Computed values

Formula & Space group & Case & Method & Remark & Result \\
\hline
Nb$_4$NiSn & No. 124 & - & BLYP & - & cell volume per atom 18.8 Å^3/atom \\
copper iodide & No. 156 & isolated sheet, layer number N = 1 & PBEsol+D3(BJ) & - & electron effective mass 0.36 m₀ \\
calcium chloride(110) slab & No. 225 & 11.7 Å thick film & rev-vdW-DF2 & - & E$_{vac}$ − E$_{VBM}$ 6.25 eV \\
tungsten mononitride & No. 186 & neutral N-site vacancy (VN), in the tungsten-rich limit, using a cell of 36 atoms & SevenNet-l3i5 (machine-learned potential) & - & defect formation energy 1.29 eV \\
Pb2Sn2SeS3 & Fmm2 & - & DFT (LDA) & - & largest normal-mode wavenumber at the simulation cell's Brillouin-zone center 206.2 cm⁻¹ \\
Nb$_2$CS$_2$ & - & substitutional Sb impurity at the S site (SbS) in a sheet, 7.14% Sb substitution & DFT-PBEsol & doubtful & work function φ 5.61 eV \\
ordered Mg$_{0.75}$Cd$_{0.25}$O & No. 221 & - & SevenNet-l3i5 (machine-learned potential) & - & B$_0$ 157 GPa \\
LaAl4 & I4/mmm & (100) surface, 6.5 Å film & DFT-PBE & - & work function φ 3.92 eV \\